First-principles data

rock-salt ScBi (Fm-3m), r2SCAN structure by LAK + Boltzmann transport with a constant mean free path (remark: not checked against measurements; without dispersion, so weakly bound layers or chains may lie too far apart) -> [ρ(B) − ρ(0)]/ρ(0) (orbital, B ⊥ J, mean of three axes, Bλ = 100 T nm) 1.2 %, [ρ(B) − ρ(0)]/ρ(0) (orbital, B ⊥ J, mean of three axes, Bλ = 1000 T nm) 69 %, longitudinal orbital MR ratio [ρ(B) − ρ(0)]/ρ(0) at Bℓ = 100 T nm, three-axis mean 0.10 %, longitudinal orbital MR ratio [ρ(B) − ρ(0)]/ρ(0) at Bℓ = 1000 T nm, three-axis mean 1.8 %
Y3Os8B6 (Fmmm), r2SCAN structure, axes a < b < c by HSE06 + Boltzmann transport with a constant mean free path (remark: not checked against measurements) -> [ρ(B) − ρ(0)]/ρ(0) (orbital, B ⊥ J, mean of three axes, Bλ = 100 T nm) 2.6 %, [ρ(B) − ρ(0)]/ρ(0) (orbital, B ⊥ J, mean of three axes, Bλ = 1000 T nm) 61 %, longitudinal orbital MR ratio [ρ(B) − ρ(0)]/ρ(0) at Bℓ = 100 T nm, three-axis mean 1.2 %, longitudinal orbital MR ratio [ρ(B) − ρ(0)]/ρ(0) at Bℓ = 1000 T nm, three-axis mean 22 %
Ba₃Ge₂N₂ (#11), structure optimized with r2SCAN, axes chosen so that c > a > b by r2SCAN+SOC + Boltzmann transport with a constant mean free path (remark: not checked against measurements; without dispersion, so weakly bound layers or chains may lie too far apart) -> [ρ(B) − ρ(0)]/ρ(0) (orbital, B ⊥ J, mean of three axes, Bλ = 100 T nm) 1.1 %, [ρ(B) − ρ(0)]/ρ(0) (orbital, B ⊥ J, mean of three axes, Bλ = 1000 T nm) 63 %, longitudinal orbital MR ratio [ρ(B) − ρ(0)]/ρ(0) at Bℓ = 100 T nm, three-axis mean 1.2 %, longitudinal orbital MR ratio [ρ(B) − ρ(0)]/ρ(0) at Bℓ = 1000 T nm, three-axis mean 53 %
Pt₃Sb (#139), r2SCAN-relaxed structure by HSE06 + Boltzmann transport with a constant mean free path (remark: not checked against measurements) -> [ρ(B) − ρ(0)]/ρ(0) (orbital, B ⊥ J, mean of three axes, Bλ = 100 T nm) 1.0 %, [ρ(B) − ρ(0)]/ρ(0) (orbital, B ⊥ J, mean of three axes, Bλ = 1000 T nm) 49 %, longitudinal orbital MR ratio [ρ(B) − ρ(0)]/ρ(0) at Bℓ = 100 T nm, three-axis mean 0.20 %, longitudinal orbital MR ratio [ρ(B) − ρ(0)]/ρ(0) at Bℓ = 1000 T nm, three-axis mean 5.5 %
ZnBaGe (#194), r2SCAN-relaxed structure by r2SCAN+SOC + Boltzmann transport with a constant mean free path (remark: not checked against measurements) -> [ρ(B) − ρ(0)]/ρ(0) (orbital, B ⊥ J, mean of three axes, Bλ = 100 T nm) 2.3 %, [ρ(B) − ρ(0)]/ρ(0) (orbital, B ⊥ J, mean of three axes, Bλ = 1000 T nm) 70 %, longitudinal orbital MR ratio [ρ(B) − ρ(0)]/ρ(0) at Bℓ = 100 T nm, three-axis mean 0.13 %, longitudinal orbital MR ratio [ρ(B) − ρ(0)]/ρ(0) at Bℓ = 1000 T nm, three-axis mean 3.6 %
Os₃ScB₄ (#63), r²SCAN geometry, a < c < b setting by HSE06 + Boltzmann transport with a constant mean free path (remark: not checked against measurements) -> [ρ(B) − ρ(0)]/ρ(0) (orbital, B ⊥ J, mean of three axes, Bλ = 100 T nm) 0.48 %, [ρ(B) − ρ(0)]/ρ(0) (orbital, B ⊥ J, mean of three axes, Bλ = 1000 T nm) 23 %, longitudinal orbital MR ratio [ρ(B) − ρ(0)]/ρ(0) at Bℓ = 100 T nm, three-axis mean 0.17 %, longitudinal orbital MR ratio [ρ(B) − ρ(0)]/ρ(0) at Bℓ = 1000 T nm, three-axis mean 9.5 %
pyrite-type RhSe₂ (#205), r2SCAN-relaxed structure by r2SCAN+SOC + Boltzmann transport with a constant mean free path (remark: not checked against measurements) -> [ρ(B) − ρ(0)]/ρ(0) (orbital, B ⊥ J, mean of three axes, Bλ = 100 T nm) 2.7 %, [ρ(B) − ρ(0)]/ρ(0) (orbital, B ⊥ J, mean of three axes, Bλ = 1000 T nm) 47 %, longitudinal orbital MR ratio [ρ(B) − ρ(0)]/ρ(0) at Bℓ = 100 T nm, three-axis mean 0.90 %, longitudinal orbital MR ratio [ρ(B) − ρ(0)]/ρ(0) at Bℓ = 1000 T nm, three-axis mean 15 %
Pb₅Ba₃ (#63), structure optimized with r2SCAN, axes chosen so that c > a > b by HSE06 + Boltzmann transport with a constant mean free path (remark: not checked against measurements) -> [ρ(B) − ρ(0)]/ρ(0) (orbital, B ⊥ J, mean of three axes, Bλ = 100 T nm) 3.0 %, [ρ(B) − ρ(0)]/ρ(0) (orbital, B ⊥ J, mean of three axes, Bλ = 1000 T nm) 82 %, longitudinal orbital MR ratio [ρ(B) − ρ(0)]/ρ(0) at Bℓ = 100 T nm, three-axis mean 2.0 %, longitudinal orbital MR ratio [ρ(B) − ρ(0)]/ρ(0) at Bℓ = 1000 T nm, three-axis mean 33 %
Ga₂Ni₄La₃ (#12), relaxed using the r2SCAN functional, b the shortest axis and a the longest by r2SCAN + Boltzmann transport with a constant mean free path (remark: not checked against measurements) -> [ρ(B) − ρ(0)]/ρ(0) (orbital, B ⊥ J, mean of three axes, Bλ = 100 T nm) 3.0 %, [ρ(B) − ρ(0)]/ρ(0) (orbital, B ⊥ J, mean of three axes, Bλ = 1000 T nm) 71 %, longitudinal orbital MR ratio [ρ(B) − ρ(0)]/ρ(0) at Bℓ = 100 T nm, three-axis mean 1.6 %, longitudinal orbital MR ratio [ρ(B) − ρ(0)]/ρ(0) at Bℓ = 1000 T nm, three-axis mean 30 %
RhLaGe₂ (#63), r2SCAN-relaxed structure, c < a < b by LAK + Boltzmann transport with a constant mean free path (remark: not checked against measurements) -> [ρ(B) − ρ(0)]/ρ(0) (orbital, B ⊥ J, mean of three axes, Bλ = 100 T nm) 2.1 %, [ρ(B) − ρ(0)]/ρ(0) (orbital, B ⊥ J, mean of three axes, Bλ = 1000 T nm) 45 %, longitudinal orbital MR ratio [ρ(B) − ρ(0)]/ρ(0) at Bℓ = 100 T nm, three-axis mean 0.91 %, longitudinal orbital MR ratio [ρ(B) − ρ(0)]/ρ(0) at Bℓ = 1000 T nm, three-axis mean 21 %
MoIr3 (P63/mmc), r2SCAN structure by r2SCAN+SOC + Boltzmann transport with a constant mean free path (remark: not checked against measurements) -> [ρ(B) − ρ(0)]/ρ(0) (orbital, B ⊥ J, mean of three axes, Bλ = 100 T nm) 1.5 %, [ρ(B) − ρ(0)]/ρ(0) (orbital, B ⊥ J, mean of three axes, Bλ = 1000 T nm) 40 %, longitudinal orbital MR ratio [ρ(B) − ρ(0)]/ρ(0) at Bℓ = 100 T nm, three-axis mean 0.19 %, longitudinal orbital MR ratio [ρ(B) − ρ(0)]/ρ(0) at Bℓ = 1000 T nm, three-axis mean 4.6 %
hexagonal TiBaS₃ (#194), r2SCAN-relaxed structure by r2SCAN + Boltzmann transport with a constant mean free path (remark: not checked against measurements; its Fermi surface is small, so slight doping could change this greatly; it has a gap, or nearly one, in some functional, so may be no metal) -> [ρ(B) − ρ(0)]/ρ(0) (orbital, B ⊥ J, mean of three axes, Bλ = 100 T nm) 4.9 %, [ρ(B) − ρ(0)]/ρ(0) (orbital, B ⊥ J, mean of three axes, Bλ = 1000 T nm) 170 %, longitudinal orbital MR ratio [ρ(B) − ρ(0)]/ρ(0) at Bℓ = 100 T nm, three-axis mean 1.9 %, longitudinal orbital MR ratio [ρ(B) − ρ(0)]/ρ(0) at Bℓ = 1000 T nm, three-axis mean 13 %
ReY₃B₇ (#63), r²SCAN geometry, a < c < b setting by LAK + Boltzmann transport with a constant mean free path (remark: not checked against measurements) -> [ρ(B) − ρ(0)]/ρ(0) (orbital, B ⊥ J, mean of three axes, Bλ = 100 T nm) 2.8 %, [ρ(B) − ρ(0)]/ρ(0) (orbital, B ⊥ J, mean of three axes, Bλ = 1000 T nm) 77 %, longitudinal orbital MR ratio [ρ(B) − ρ(0)]/ρ(0) at Bℓ = 100 T nm, three-axis mean 1.4 %, longitudinal orbital MR ratio [ρ(B) − ρ(0)]/ρ(0) at Bℓ = 1000 T nm, three-axis mean 27 %
Ca2Pd2Ag (Immm), r2SCAN structure, axes a < b < c by r2SCAN+SOC + Boltzmann transport with a constant mean free path (remark: not checked against measurements) -> [ρ(B) − ρ(0)]/ρ(0) (orbital, B ⊥ J, mean of three axes, Bλ = 100 T nm) 0.80 %, [ρ(B) − ρ(0)]/ρ(0) (orbital, B ⊥ J, mean of three axes, Bλ = 1000 T nm) 32 %, longitudinal orbital MR ratio [ρ(B) − ρ(0)]/ρ(0) at Bℓ = 100 T nm, three-axis mean 0.25 %, longitudinal orbital MR ratio [ρ(B) − ρ(0)]/ρ(0) at Bℓ = 1000 T nm, three-axis mean 8.6 %
Pd5TlAs (P4/mmm), r2SCAN structure by HSE06 + Boltzmann transport with a constant mean free path (remark: not checked against measurements) -> [ρ(B) − ρ(0)]/ρ(0) (orbital, B ⊥ J, mean of three axes, Bλ = 100 T nm) 1.5 %, [ρ(B) − ρ(0)]/ρ(0) (orbital, B ⊥ J, mean of three axes, Bλ = 1000 T nm) 43 %, longitudinal orbital MR ratio [ρ(B) − ρ(0)]/ρ(0) at Bℓ = 100 T nm, three-axis mean 0.34 %, longitudinal orbital MR ratio [ρ(B) − ρ(0)]/ρ(0) at Bℓ = 1000 T nm, three-axis mean 9.6 %
MnP-type PdSi, structure optimized with r2SCAN, axes chosen so that c > a > b by PBEsol + Boltzmann transport with a constant mean free path (remark: not checked against measurements) -> [ρ(B) − ρ(0)]/ρ(0) (orbital, B ⊥ J, mean of three axes, Bλ = 100 T nm) 1.4 %, [ρ(B) − ρ(0)]/ρ(0) (orbital, B ⊥ J, mean of three axes, Bλ = 1000 T nm) 31 %, longitudinal orbital MR ratio [ρ(B) − ρ(0)]/ρ(0) at Bℓ = 100 T nm, three-axis mean 0.50 %, longitudinal orbital MR ratio [ρ(B) − ρ(0)]/ρ(0) at Bℓ = 1000 T nm, three-axis mean 10 %